Computed values

- Ba5F32Pb11 (space group Pm): PBE0 E_f -2.9 eV/atom
- AlOF (space group Pmmn): r²SCAN+rVV10 E_f -3.5 eV/atom